Simulation summary

1. monoclinic HfO2 (P21/c), interstitial H next to interstitial H, charge +1, spin 1/2, about C1 symmetry, nucleus: Hf with 7 O at 2.03 to 2.28 Å, 3.55 Å from the atom with the most spin: HSE06 (remark: hardly checked against measurements for such a metal; this charge is never the stable one; the orbital term is left out, and may be large; the isotropic part lacks core polarization) isotropic hyperfine coupling constant of ¹⁷⁷Hf 11.9 MHz, ¹⁷⁷Hf anisotropic hyperfine parameter b (A∥ = a + 2b) -0.39 MHz